Calculated properties

dissociation of adsorbed C2H2 into 2 adsorbed CH on Rh(111) at a N precoverage of 4.0 nm⁻², 1.01 nm² cell by harmonic transition-state theory on r2SCAN+rVV10//rev-vdW-DF2 (remark: the same calculation in rev-vdW-DF2 missed its lab check on clean surfaces' barriers; the saddle has no imaginary mode on a rigid slab; DFT didn't follow the whole path; the slab's lower magnetic state isn't used) → 200 °C forward rate constant, log10(k/s⁻¹) 6.4, 300 °C forward rate constant, log10(k/s⁻¹) 7.5, 400 °C forward rate constant, log10(k/s⁻¹) 8.3, common logarithm of the rate constant of the back reaction in s⁻¹ per site, at 300 °C and unit coverages 5.4
wurtzite indium nitride in P63mc, Sn on the In site, charge +1, no free-carrier scattering, 1e20 defects/cm³ by HSE06 (partly with r2SCAN force constants) + T-matrix and Boltzmann transport (remark: the same calculation in r2SCAN missed its lab check on dopants that give free carriers; the defect's scattering is probably a little low) → ⟨τph-def⁻¹⟩ at 0.5 THz (IFC perturbation only) 0.0025 ns⁻¹, ⟨τph-def⁻¹⟩ at 1 THz (IFC perturbation only) 0.040 ns⁻¹, ⟨τph-def⁻¹⟩ at 1.5 THz (IFC perturbation only) 0.20 ns⁻¹, ⟨τph-def⁻¹⟩ at 2 THz (IFC perturbation only) 0.66 ns⁻¹, ⟨τph-def⁻¹⟩ at 3 THz (IFC perturbation only) 7.0 ns⁻¹, ⟨τph-def⁻¹⟩ at 4 THz (IFC perturbation only) 10 ns⁻¹
a-InGaZnO (In:Ga:Zn = 3:1:2), O atom (bonded to 1 In, 1 Ga and 2 Zn at 1.90 to 2.15 Å), defect-free, quenched sample 6 by HSE06 on r2SCAN geometries (remark: such values missed their lab check; a learned potential made the glass) → ¹⁷O C_Q -2.34 MHz
an isolated pair of neutral C and Nb atoms, lowest electronic state found, classical scattering by the repulsive part of the potential, by centre-of-mass energy by scalar-relativistic CCSD(T) (remark: not checked against measurements) → momentum transfer cross-section σmt at a collision energy of 100 eV 2.43 Å², momentum transfer cross-section σmt at a collision energy of 300 eV 1.45 Å², momentum transfer cross-section σmt at a collision energy of 1000 eV 0.675 Å², momentum transfer cross-section σmt at a collision energy of 3000 eV 0.294 Å²
atomic Br adsorbed on Ru(0001), with a quarter layer of O in hcp hollows (2×2), coverage 0.99 per nm² by rev-vdW-DF2 (remark: not checked against measurements) → Ead (negative values indicate attraction to the surface) -3.17 eV, adsorption energy relative to ½ Br2 -1.93 eV
solid Cu(C11H19O2)(C8H18Si2) (C11H19O2 has SMILES CC(C)CC(=O)C=C([O-])C(C)(C)C, C8H18Si2 has SMILES C[Si](C)(C)C#C[Si](C)(C)C), molecular crystal, space group P21/c, 4 formula units per primitive cell by r2SCAN-D4//rev-vdW-DF2 (remark: the same calculation in rev-vdW-DF2 missed its lab check on differences between like compounds; melting and decomposition are ignored; this method overstates metal-organics' vapor pressures, on average over tenfold; a very soft mode may overstate the entropy and pressure) → vapour pressure at 25 °C expressed as log₁₀(p/Pa) -1.3, vapour pressure at 75 °C expressed as log₁₀(p/Pa) 1.9, vapour pressure at 125 °C expressed as log₁₀(p/Pa) 4.2, vapour pressure at 175 °C expressed as log₁₀(p/Pa) 6.0, temperature for a sublimation pressure of 1 Torr 353 K
amorphous indium-gallium oxide (1:1 In:Ga), O atom (neighbours Ga at 1.87 Å (which has 4 O), Ga at 1.88 Å (4 O), Ga at 1.91 Å (3 O); 3.16 Å from the defect) at an O vacancy (charge 0; the missing O was bonded to 2 In and 1 Ga; nearest metals Ga at 1.5 Å, In at 1.7 Å, In at 2.7 Å, Ga at 3.1 Å and Ga at 3.2 Å) by LAK with a full core hole on r2SCAN geometries (remark: such values missed their lab check; a learned potential made the glass) → O K-edge onset energy relative to that of the same atom in the defect-free cell -0.28 eV, O K-edge XAS spectral centroid relative to that of the same atom in the absence of the defect 0.22 eV
Sn on B's site in free-standing monolayer h-BN by r2SCAN+rVV10 + SOC (remark: such values missed their lab check) → acceptor ionization energy (0/-) 2.01 eV, CTL (0/-1) w.r.t. vacuum -4.03 eV